First-principles data

| Formula | Case | Functional | Remark | Result |
|---|---|---|---|---|
| amorphous oxide with a metal composition of In:Ga:Zn = 1:3:2 | Ga atom (bonded to 5 O at 1.88 to 1.97 Å), pristine, quenched model 5 | r2SCAN with semicore states | such values missed their lab check; a learned potential made the glass | quadrupole coupling C_Q of ⁷¹Ga 12.5 MHz |
| amorphous Ga2O3 | Ga atom (bonded to 4 O; 3.47 Å from the defect) at interstitial H (charge +1; as a hydroxyl; nearest metals Ga at 2.3 Å, Ga at 2.6 Å, Ga at 2.7 Å, Ga at 2.8 Å and Ga at 2.9 Å) | HSE06 on r2SCAN geometries | such values missed their lab check; a learned potential made the glass; includes a lasting rearrangement of the glass | quadrupole coupling C_Q of ⁷¹Ga -17.8 MHz |
| melt-quenched amorphous InGaZnO4 (quench rate 3 K/ps) | Ga atom (bonded to 5 O; to 4 O without the defect; 2.34 Å from the defect) at interstitial H (charge +1; as a hydroxyl; nearest metals Ga at 2.3 Å, Ga at 2.4 Å, In at 2.6 Å, Ga at 3.0 Å and Ga at 3.0 Å) | r2SCAN | such values missed their lab check; a learned potential made the glass | quadrupole coupling C_Q of ⁷¹Ga 21.0 MHz; field-gradient asymmetry η 0.79 |
| amorphous ternary oxide containing gallium and zinc in a mole ratio of 5 to 1 | Ga atom (neighbours O at 1.83, 1.85, 1.88 and 2.03 Å; nearest metal Ga at 3.01 Å; 2.77 Å from the defect) at an O vacancy (charge +2; the missing O was bonded to 3 Ga and 1 Zn; nearest metals Ga at 2.1 Å, Ga at 2.3 Å, Ga at 2.8 Å, Zn at 2.9 Å and Ga at 3.1 Å) | HSE06 on r2SCAN geometries | such values missed their lab check; a learned potential made the glass; includes a lasting rearrangement of the glass | quadrupole coupling C_Q of ⁷¹Ga 31.2 MHz; field-gradient asymmetry η 0.26 |
| amorphous oxide with a metal composition of In:Ga:Zn = 1:4:1 | Ga atom (bonded to 6 O; 3.44 Å from the defect) at interstitial H (charge +1; as a hydroxyl; nearest metals In at 2.4 Å, Ga at 2.5 Å, Ga at 2.6 Å, Ga at 2.8 Å and Ga at 3.0 Å) | LAK on r2SCAN geometries | such values missed their lab check; a learned potential made the glass; the sign means little, as η is near 1 | quadrupole coupling C_Q of ⁷¹Ga 12.1 MHz |
| amorphous oxide with a metal composition of In:Ga:Zn = 2:1:1 | Ga atom (with a share of the trapped electrons; neighbours O at 1.82, 1.85 and 1.89 Å; nearest metal In at 2.89 Å; 1.63 Å from the defect) at an O vacancy (charge 0; the missing O was bonded to 2 In and 1 Ga; nearest metals Ga at 1.6 Å, In at 1.7 Å, In at 2.2 Å, Zn at 3.8 Å and In at 3.9 Å) | LAK on r2SCAN geometries | such values missed their lab check; a learned potential made the glass | quadrupole coupling C_Q of ⁷¹Ga 15.3 MHz; field-gradient asymmetry η 0.72 |
| amorphous In-Ga oxide (In:Ga = 1:1) | Ga atom (bonded to 4 O at 1.84 to 1.91 Å), defect-free, quenched sample 2 | r2SCAN | such values missed their lab check; a learned potential made the glass | quadrupole coupling C_Q of ⁷¹Ga 12.4 MHz; field-gradient asymmetry η 0.65 |
| amorphous oxide with a metal composition of In:Ga:Zn = 1:1:2 | Ga atom (bonded to 4 O; 2.92 Å from the defect) at interstitial H (charge +1; as a hydroxyl; nearest metals Zn at 2.5 Å, Zn at 2.6 Å, In at 2.7 Å, In at 2.8 Å and Ga at 2.9 Å) | r2SCAN | such values missed their lab check; a learned potential made the glass; includes a lasting rearrangement of the glass | quadrupole coupling C_Q of ⁷¹Ga 18.8 MHz; field-gradient asymmetry η 0.46 |
| amorphous oxide with a metal composition of In:Ga:Zn = 3:2:1 | Ga atom (bonded to 4 O; 3.21 Å from the defect) at interstitial H (charge -1; as H on metal; nearest metals Ga at 1.6 Å, In at 2.5 Å, In at 2.7 Å, Ga at 3.2 Å and Ga at 3.3 Å) | r2SCAN | such values missed their lab check; a learned potential made the glass; usually not the lowest form at this charge; includes a lasting rearrangement of the glass | quadrupole coupling C_Q of ⁷¹Ga -18.1 MHz; field-gradient asymmetry η 0.58 |
| amorphous In-Ga-Zn oxide (In:Ga:Zn = 1:2:1) | Ga atom (bonded to 4 O at 1.79 to 1.90 Å), defect-free, quenched sample 3 | r2SCAN with semicore states | such values missed their lab check; a learned potential made the glass; the sign means little, as η is near 1 | quadrupole coupling C_Q of ⁷¹Ga -32.7 MHz |